Calculations on an interfacial S-vacancy–NH complex at the a-SiO2/1L-MoS2 interface (within 1L MoS2, 1.5 Å away from interface no. 1) with HISS (remark: one site in one model; not checked against measurements) yield an E_B vs. free NH radical, positive if bound, constant charge 0 of 6.19 eV, a binding energy (positive if bound) relative to a free NH radical (Fermi level at the VBM of monolayer MoS2) of 6.19 eV and a binding energy (positive if bound) relative to a free NH radical (Fermi level at mid-gap of monolayer MoS2) of 6.19 eV.
Calculations on an O vacancy with extra NH, near the a-ZrO2/a-Al2O3 interface (0.1 Å from interface 1 on the amorphous Al2O3 side) with HSE06 (remark: one site in one model; not checked against measurements) yield an E_B vs. free NH radical, positive if bound, constant charge +1 of 4.28 eV, an E_B vs. free NH radical, positive if bound, constant charge 0 of 6.82 eV and a binding energy relative to an isolated NH radical (positive if bound) with the Fermi level at the conduction band minimum of amorphous ZrO2 of 6.41 eV.
Calculations on an O vacancy with extra NH, near the a-La2O3/a-SiO2 interface (1.8 Å from interface 1 on the amorphous La2O3 side) with HISS (remark: one site in one model; the passivant doesn't stay bonded at the defect; its depth differs with its charge; not checked against measurements) yield a binding energy relative to an isolated NH radical (positive if bound) with the Fermi level at the conduction band minimum of amorphous La2O3 of 8.04 eV.